Computed values

Task: estimate the EAM (force field) result for Co9Cu2Pd in Immm, #71.
Answer: bulk modulus 165 GPa

Q: What does GGA-PBEsol give for Sn4ZnTe5 in I4, #79?
A: The bulk modulus is 44 GPa.

Task: estimate the HSE result for ordered PbS0.25Se0.75 in Pmmm, #47.
Answer: bulk modulus 52 GPa

Q: What does MACE-MPA-0 (machine-learned potential) give for Na2ScO6Br in R-3, #148?
A: The bulk modulus is 106 GPa.

Task: estimate the GGA-PBEsol result for Mg6NiPtPd4 in I4/mmm, #139.
Answer: bulk modulus 110 GPa

Task: estimate the r²SCAN result for Ag2GaBTe4 in I-4, #82.
Answer: bulk modulus 53 GPa

Q: What does r2SCAN+rVV10 give for GeV2S4Se2 in P-3m1, #164?
A: The bulk modulus is 41 GPa.

Q: What does GGA-PBEsol give for AlPb3 in Pm-3m, #221?
A: The bulk modulus is 48 GPa.

Q: What does GGA-PBEsol give for CsAgSiF6 in P312, #149?
A: The bulk modulus is 25 GPa.

Q: What does GGA-PBEsol give for ordered GeS0.2Se0.6Te0.2 in R3m, #160 (remark: doubtful: it relaxed to a cell whose proportions differ from the given one's by over 8%)?
A: The bulk modulus is 48 GPa.

Q: What does GGA-PBEsol give for MgAg2SiSSe3 in Cm, #8?
A: The bulk modulus is 59 GPa.

Task: estimate the PET-OMat-S (machine-learned potential) result for LaFeGe in I4_1md, #109 (remark: not the ground state).
Answer: bulk modulus 50 GPa

Q: What does GGA-PBEsol give for CaYSi2 in Amm2, #38?
A: The bulk modulus is 75 GPa.

Task: estimate the GGA-PBEsol result for Au4Li in I4/mmm.
Answer: bulk modulus 114 GPa

Task: estimate the GFN1-xTB (tight binding) result for YPd7 in Fm-3m, #225.
Answer: bulk modulus 126 GPa

Task: estimate the MACE-MPA-0+D3(BJ) (machine-learned potential) result for Zn3PCl2I in Pm, #6.
Answer: bulk modulus 32 GPa

Task: estimate the GGA-PBEsol result for Zn3NF3 in Pm-3m, #221.
Answer: bulk modulus 140 GPa

Task: estimate the GGA-PBEsol result for Nb2CoIr3 in R-3m, #166.
Answer: bulk modulus 294 GPa

Q: What does PET-MAD-S 1.6 (machine-learned potential) give for ZrW3O8 in P1, #1?
A: The bulk modulus is 232 GPa.

Task: estimate the GGA-PBEsol result for ordered Mg0.4Hg0.2Zn0.4S in R3m, #160.
Answer: bulk modulus 64 GPa

Task: estimate the rVV10 result for CdGa2GeO6 in P-3m1, #164.
Answer: bulk modulus 87 GPa

Task: estimate the GGA-PBEsol result for Sc4PtAg3 in P4/mmm, #123.
Answer: bulk modulus 103 GPa

Task: estimate the GGA-PBEsol result for MgGa2SiSb4 in I-42m.
Answer: bulk modulus 49 GPa

Task: estimate the r²SCAN result for SrLa2HfO6 in R3, #146.
Answer: bulk modulus 112 GPa

Task: estimate the MACE-MPA-0 (machine-learned potential) result for CaSc2TiO6 in R3, #146.
Answer: bulk modulus 147 GPa

Task: estimate the Stillinger-Weber (force field) result for ordered Cd0.8Hg0.2Te in I-4, #82.
Answer: bulk modulus 43 GPa

Task: estimate the HSE result for CoIn2 in P4/mmm, #123.
Answer: bulk modulus 103 GPa

Q: What does GGA-PBEsol give for CuSnSb in Pmn2_1, #31?
A: The bulk modulus is 75 GPa.

Q: What does GGA-PBEsol give for L12 TiZn3?
A: The bulk modulus is 115 GPa.

Task: estimate the GGA-PBEsol result for Fe2Pt3Mn in C2/m, #12 (remark: not the ground state).
Answer: bulk modulus 205 GPa

Task: estimate the GGA-PBEsol result for Ti4BN3 in Pm-3m.
Answer: bulk modulus 269 GPa

Task: estimate the PET-OMAD-S (machine-learned potential) result for MgScCuSn in F-43m, #216.
Answer: bulk modulus 71 GPa